DFT results

Q: What does r²SCAN+rVV10//rev-vdW-DF2 give for the reaction Ir(CH2CHCH2)3* → Ir(CH2CHCH2)2(CH2CHCH)* + H* on Al/Ir-terminated IrAl(110) precovered with 2.8 CH2CHCH2 per nm² (1.79 nm² cell) (remark: the same calculation in rev-vdW-DF2 missed its lab check on clean surfaces' barriers)?
A: The barrier height from the adsorbed reactant to the transition state is 0.28 eV and the transition-state level on the energy profile, with the gas-phase reactant as zero is -0.44 eV.

Q: What does rev-vdW-DF2 give for TiI₄* → TiI₃* + I* on the Si-terminated C54-TiSi₂(111) surface (remark: this method missed its lab check; the saddle has no imaginary mode on a rigid slab; the saddle is mainly another motion than the bond's breaking)?
A: The barrier height from the adsorbed reactant to the transition state is 0.03 eV and the transition-state level on the energy profile, with the gas-phase reactant as zero is -1.47 eV.

Q: What does r²SCAN+rVV10//rev-vdW-DF2 give for the reaction cyclo[C(CF3)CHC(CF3)OSiO]* → SiOC(CF3)(CHC(CF3)(O))* on Ir(211) (remark: the same calculation in rev-vdW-DF2 missed its lab check)?
A: The barrier height from the adsorbed reactant to the transition state is 0.59 eV.

Q: What does r²SCAN+rVV10//rev-vdW-DF2 give for the dissociation of Al(N(CH₃)₂)(C₂H₅)* into Al(C₂H₅)* and N(CH₃)₂* on Al-terminated Al₃Ta(110) (remark: the same calculation in rev-vdW-DF2 missed its lab check)?
A: The barrier height from the adsorbed reactant to the transition state is 1.03 eV.